Simulation summary

PBEsol+DMFT run on orthorhombic WV3C4 (space group Amm2), on the lattice of WSi3C4 finished: largest lasting moment of a d shell in the paramagnet = 0.186 μB, largest instantaneous moment of a d shell = 1.701 μB, mass enhancement of the quasiparticles = 1.181
PBEsol+DMFT run on orthorhombic TiCrMo (space group Imma) finished: largest lasting moment of a d shell in the paramagnet = 0.191 μB, largest instantaneous moment of a d shell = 2.019 μB, mass enhancement of the quasiparticles = 1.210
PBEsol+DMFT run on tetragonal SrRuP (space group P4/nmm), -0.8% biaxial strain in the (001) plane finished: largest lasting moment of a d shell in the paramagnet = 0.051 μB, largest instantaneous moment of a d shell = 1.418 μB, mass enhancement of the quasiparticles = 1.058
PBEsol+DMFT run on tetragonal SrPd2Si2 (space group I4/mmm) finished: largest lasting moment of a d shell in the paramagnet = 0.013 μB, largest instantaneous moment of a d shell = 0.710 μB, mass enhancement of the quasiparticles = 1.010
PBEsol+DMFT run on cubic ScMnFe4 (space group F-43m) finished: largest lasting moment of a d shell in the paramagnet = 3.717 μB, largest instantaneous moment of a d shell = 3.841 μB
PBEsol+DMFT run on cubic YNi4Cu (space group F-43m) finished: largest lasting moment of a d shell in the paramagnet = 0.164 μB, largest instantaneous moment of a d shell = 1.013 μB, mass enhancement of the quasiparticles = 1.675
PBEsol+DMFT run on tetragonal Mn2CoZn (space group P4mm), at 10 GPa finished: largest lasting moment of a d shell in the paramagnet = 2.869 μB, largest instantaneous moment of a d shell = 3.205 μB
PBEsol+DMFT run on tetragonal CaPdN (space group P4/mmm) finished: largest lasting moment of a d shell in the paramagnet = 0.059 μB, largest instantaneous moment of a d shell = 0.814 μB, mass enhancement of the quasiparticles = 1.057
PBEsol+DMFT run on tetragonal WRh (space group P4/nmm) finished: largest lasting moment of a d shell in the paramagnet = 0.070 μB, largest instantaneous moment of a d shell = 1.277 μB, mass enhancement of the quasiparticles = 1.058
PBEsol+DMFT run on Sr2Ca2Ru4SiGe3 (space group I4mm), +0.8% biaxial strain in the (001) plane finished: largest lasting moment of a d shell in the paramagnet = 0.045 μB, largest instantaneous moment of a d shell = 1.401 μB, mass enhancement of the quasiparticles = 1.073
PBEsol+DMFT run on delafossite CuAlO2 (space group R-3m), -2% uniaxial strain along [0001] finished: largest lasting moment of a d shell in the paramagnet = 0.002 μB, largest instantaneous moment of a d shell = 0.374 μB
PBEsol+DMFT run on Mo2Ge (space group P-3m1) finished: largest lasting moment of a d shell in the paramagnet = 0.099 μB, largest instantaneous moment of a d shell = 1.744 μB, mass enhancement of the quasiparticles = 1.112
PBEsol+DMFT run on trigonal ordered LiNbSe1.5S0.5 (space group P3m1) finished: largest lasting moment of a d shell in the paramagnet = 0.058 μB, largest instantaneous moment of a d shell = 1.684 μB
PBEsol+DMFT run on rhombohedral Fe2Pd2Al (space group R-3m) finished: largest lasting moment of a d shell in the paramagnet = 2.581 μB, largest instantaneous moment of a d shell = 2.772 μB
PBEsol+DMFT run on cubic NbCoNiAl (space group F-43m) finished: largest lasting moment of a d shell in the paramagnet = 0.485 μB, largest instantaneous moment of a d shell = 1.721 μB, mass enhancement of the quasiparticles = 1.577
PBEsol+DMFT run on CrAu4 (space group C2/m), +1.5% biaxial strain in the (001) plane finished: largest lasting moment of a d shell in the paramagnet = 4.356 μB, largest instantaneous moment of a d shell = 4.437 μB
PBEsol+DMFT run on tetragonal Ti3Cu4 (space group I4/mmm), +2% biaxial strain in the (001) plane, other dimensions held finished: largest lasting moment of a d shell in the paramagnet = 0.377 μB, largest instantaneous moment of a d shell = 1.700 μB, mass enhancement of the quasiparticles = 1.345
PBEsol+DMFT run on tetragonal Fe2Ni3Ag (space group P4/mmm) finished: largest lasting moment of a d shell in the paramagnet = 2.238 μB, largest instantaneous moment of a d shell = 2.583 μB
PBEsol+DMFT run on cubic VRu3 (space group Pm-3m) finished: largest lasting moment of a d shell in the paramagnet = 0.142 μB, largest instantaneous moment of a d shell = 1.834 μB, mass enhancement of the quasiparticles = 1.226
PBEsol+DMFT run on cubic LiNbRhIn (space group F-43m) finished: largest lasting moment of a d shell in the paramagnet = 0.052 μB, largest instantaneous moment of a d shell = 1.771 μB
PBEsol+DMFT run on tetragonal Ti4P5 (space group I4/m) finished: largest lasting moment of a d shell in the paramagnet = 0.066 μB, largest instantaneous moment of a d shell = 1.561 μB, mass enhancement of the quasiparticles = 1.107
PBEsol+DMFT run on tetragonal CaRhCoP2 (space group I-4m2) finished: largest lasting moment of a d shell in the paramagnet = 0.454 μB, largest instantaneous moment of a d shell = 1.428 μB, mass enhancement of the quasiparticles = 1.598
PBEsol+DMFT run on hexagonal Nb2ZnC (space group P63/mmc), +2% biaxial strain in the (10-10) plane finished: largest lasting moment of a d shell in the paramagnet = 0.067 μB, largest instantaneous moment of a d shell = 1.710 μB, mass enhancement of the quasiparticles = 1.091
PBEsol+DMFT run on PtPd2Tl (space group C2/m) finished: largest lasting moment of a d shell in the paramagnet = 0.038 μB, largest instantaneous moment of a d shell = 0.712 μB, mass enhancement of the quasiparticles = 1.036
PBEsol+DMFT run on Pd2InHf (space group Cmmm) finished: largest lasting moment of a d shell in the paramagnet = 0.026 μB, largest instantaneous moment of a d shell = 0.776 μB, mass enhancement of the quasiparticles = 1.012
PBEsol+DMFT run on δ-Al3Ni2 finished: largest lasting moment of a d shell in the paramagnet = 0.023 μB, largest instantaneous moment of a d shell = 0.938 μB, mass enhancement of the quasiparticles = 1.101
PBEsol+DMFT run on tetragonal CaNi2P2 (space group I4/mmm) finished: largest lasting moment of a d shell in the paramagnet = 0.054 μB, largest instantaneous moment of a d shell = 0.959 μB, mass enhancement of the quasiparticles = 1.209
PBEsol+DMFT run on Pd4Se (space group P-421c), -3% biaxial strain in the (001) plane finished: largest lasting moment of a d shell in the paramagnet = 0.026 μB, largest instantaneous moment of a d shell = 0.696 μB, mass enhancement of the quasiparticles = 1.078
PBEsol+DMFT run on Pt2NiAl3 (space group R3m) finished: largest lasting moment of a d shell in the paramagnet = 0.152 μB, largest instantaneous moment of a d shell = 1.032 μB, mass enhancement of the quasiparticles = 1.290
PBEsol+DMFT run on orthorhombic MoCo2 (space group Cmcm) finished: largest lasting moment of a d shell in the paramagnet = 0.264 μB, largest instantaneous moment of a d shell = 1.760 μB, mass enhancement of the quasiparticles = 1.492
PBEsol+DMFT run on orthorhombic CdVAlO4 (space group Imma) finished: largest lasting moment of a d shell in the paramagnet = 1.969 μB, largest instantaneous moment of a d shell = 2.155 μB
PBEsol+DMFT run on orthorhombic RuAl2 (space group Fddd), at 3 GPa finished: largest lasting moment of a d shell in the paramagnet = 0.000 μB, largest instantaneous moment of a d shell = 1.399 μB